With DD-r2SCAN, we obtain for the complex formed by a N substitutional on O and a Ca substitutional on Ga (NO–CaGa) in β-Ga2O3 (No. 12) (lowest formation energy configuration for each q) (remark: not checked against measurements) a relaxation volume (charge +3, Fermi level at the valence band top) of 19.0 Å³ and a relaxation volume (charge +3, Fermi level at the conduction band bottom) of 40.6 Å³.